First-principles data

Crystal, Symmetry, System, Method, Result
Nb₃Si₅C₈, #156, "point defect Ta_Nb (site 3 of 3), x_Ta = 8.33%", r²SCAN, density of states within about 0.4 eV of the Fermi energy 0.322 states/eV per atom
Cu₃SbS₄, #31, "point defect Br_S (site 2 of 3), 1 of 16 replaced", r2SCAN+SOC, density of states within about 0.4 eV of the Fermi energy 0.341 states/eV per atom
Ni6AgIn4Bi, Imm2, "Au substituting for Ni (site 1 of 2), 1 in 18", HSEsol, density of states within about 0.4 eV of the Fermi energy 0.340 states/eV per atom
Pt₃Al, #140, -, GGA-PBEsol, density of states within about 0.4 eV of the Fermi energy 0.514 states/eV per atom
Y8Sb3PTe4, R-3m, "neutral Sb-on-Y antisite (next to 3 Sb and 3 Te), 32-atom cell", r²SCAN, density of states within about 0.4 eV of the Fermi energy 0.393 states/eV per atom
AgNiPtO₄, #74, "neutral point defect V_Ni, 28 atoms/cell", HSE06, density of states within about 0.4 eV of the Fermi energy 0.117 states/eV per atom; spin polarisation in the vicinity of the Fermi level -83.31 %; total spin moment ms of the cell 6 μ_B; max. atomic spin moment ms 1.125 μ_B
Y8As3Te4S, R-3m, "neutral S-on-Te antisite (site 1 of 2), 32-atom cell", GGA-PBEsol, density of states within about 0.4 eV of the Fermi energy 0.375 states/eV per atom
Rh16Al15Sb, Fm-3m, -, vdW-DF-cx, density of states within about 0.4 eV of the Fermi energy 0.477 states/eV per atom